Ru5Nb2YB2 (Cmmm) | r²SCAN | ε_2 at 0.5 eV excluding the intraband (Drude) term: 26 | ε_2 at 0.75 eV excluding the intraband (Drude) term: 16 | ε_2 at 1 eV excluding the intraband (Drude) term: 18 | ε_2 at 1.25 eV excluding the intraband (Drude) term: 25 | ε_2 at 1.5 eV excluding the intraband (Drude) term: 25 | ε_2 at 2 eV excluding the intraband (Drude) term: 30
Ir7Sc4Ge6 (Im-3m) | r²SCAN | stiffness coefficient c11: 346 GPa | stiffness coefficient c12: 117 GPa | stiffness coefficient c44: 111 GPa
Au4InAl (C2/m) | r²SCAN | Au 5d PDOS at E_F (states/eV/Au atom): 0.065 | In 5s PDOS at E_F (states/eV/In atom): 0.15 | In 5p PDOS at E_F (states/eV/In atom): 0.29 | Al 3p PDOS at E_F (states/eV/Al atom): 0.28
NaCu3Te2 (R-3m) | HSE | calculated minimum direct energy gap: 1.04 eV | calculated E_g^SOC: 0.77 eV | calculated direct band gap with SOC: 0.77 eV
CuTc4Ti5 (P4/mmm) | r²SCAN | ε_2 at 0.5 eV excluding the intraband (Drude) term: 76 | ε_2 at 0.75 eV excluding the intraband (Drude) term: 50 | ε_2 at 1 eV excluding the intraband (Drude) term: 27 | ε_2 at 1.25 eV excluding the intraband (Drude) term: 19 | ε_2 at 1.5 eV excluding the intraband (Drude) term: 21 | ε_2 at 2 eV excluding the intraband (Drude) term: 26
BiBr2F (Immm) | r²SCAN+rVV10 shifted to the HSE06 gap | refractive index for 589 nm light polarised parallel to the a-axis: 2.53 | index of refraction for b-polarized light (589 nm): 1.86 | refractive index at 589 nm for light polarized along c: 2.40
CeYH2Cl4 (P-6m2) | r²SCAN+rVV10 | Ce 5d electron count per atom (filled states): 1.7 | Ce 4f electron count per atom (filled states): 1.2 | centre of gravity of the occupied Ce 4f states with respect to the top of the valence band: -0.37 eV | Y 4d electron count per atom (filled states): 1.7 | H 1s electron count per atom (filled states): 1.1 | centre of gravity of the occupied H 1s states with respect to the top of the valence band: -3.83 eV
C20H20Br2CuN4O4 (P-1) | r²SCAN+rVV10 | N 2p electron count per atom (filled states): 3.0 | centre of gravity of the occupied N 2p states with respect to the top of the valence band: -6.87 eV | H 1s electron count per atom (filled states): 0.7 | centre of gravity of the occupied H 1s states with respect to the top of the valence band: -6.34 eV | Cu 3d electron count per atom (filled states): 9.3 | centre of gravity of the occupied Cu 3d states with respect to the top of the valence band: -2.20 eV